Calculated properties

Compound & System & Method & Remark & Quadrupole coupling C_Q of ⁷¹Ga [MHz] \\
\hline
InGaZnO4 with an amorphous structure & Ga atom (bonded to 5 O; to 4 O without the defect; 3.83 Å from the defect) at an O vacancy (charge +2; the missing O was bonded to 2 Ga and 1 Zn; nearest metals Zn at 1.8 Å, Ga at 2.2 Å, Ga at 2.3 Å, Zn at 2.9 Å and Zn at 3.4 Å) & HSE06 on r2SCAN geometries & such values missed their lab check; a learned potential made the glass; the sign means little, as η is near 1 & 17.4 \\